Computed values

Formula & Symmetry & Theory & Calculated Eg (direct) [eV] & measured \\
\hline
tetragonal CuN3 & I4_1/amd & HSE06 & 2.35 & CuN3 (I41/a): band gap 4.17 eV \\